Computed values

- VPtS3Se (Pm): LDA (remark: doubtful: it includes the strain energy of another functional's geometry) formation energy per atom -0.64 eV/atom
- Sc2MnIr2NiAl2 (P-4m2): BLYP (remark: doubtful: it includes the strain energy of another functional's geometry) formation energy per atom -0.76 eV/atom
- Ir2Rh3Pt2 (C2/m): PET-OMat-S (machine-learned potential) formation energy per atom -0.01 eV/atom
- Mg2SiTe4 (I-42m): revTPSS formation energy per atom -0.51 eV/atom
- Lu3AlO (Pm-3m): mBEEF formation energy per atom -1.34 eV/atom
- MgIrF6 (R-3): SevenNet-0 (machine-learned potential) formation energy per atom -2.22 eV/atom
- CrFeIr2 (Pmmm): AM05 (remark: doubtful: it relaxed to a cell whose proportions differ from the given one's by over 8%) formation energy per atom -0.13 eV/atom
- LaCdGa2Al4 (P4/mmm): TM formation energy per atom -0.18 eV/atom
- C6H8Cl2N2Ni (P2/c): rVV10 formation energy per atom -0.29 eV/atom
- AgMn2SbTe4 (I-42m): LDA (remark: not the ground state; doubtful: it includes the strain energy of another functional's geometry) formation energy per atom 0.33 eV/atom
- TiNbS4 (C2/m): GGA-PBEsol formation energy per atom -1.06 eV/atom
- TaPt6Ga (P4/mmm): HSE formation energy per atom -0.78 eV/atom
- HfGeO4 (Cm): optPBE-vdW formation energy per atom -2.65 eV/atom
- TaNb3Ru2Si4 (Cm): GAM (remark: doubtful: it includes the strain energy of another functional's geometry) formation energy per atom -1.03 eV/atom
- TaPt7 (Fm-3m): HSE (remark: doubtful: it includes the strain energy of another functional's geometry) formation energy per atom -0.41 eV/atom
- Ta4TiCrFe2 (P4/mmm): GGA-PBEsol formation energy per atom -0.13 eV/atom